MACE-MPA-0 (machine-learned potential) run on In₄Te₂SeS (Pm) finished: lowest optical-branch frequency at the BZ center (negative for an imaginary mode) = 32.09 cm⁻¹
DFT (PBEsol) run on Sn3Ge3N8 (R3) (remark: doubtful) finished: calculated min. direct gap = 0.719 eV
r2SCAN meta-GGA run on GaSbTe₃, two-dimensional crystal finished: E_vac − E_F = 5.14 eV
DFT (PBE) run on Na₂MgSn (P6₃/mmc) (remark: without LO-TO splitting) finished: ω_max(Γ) = 228 cm⁻¹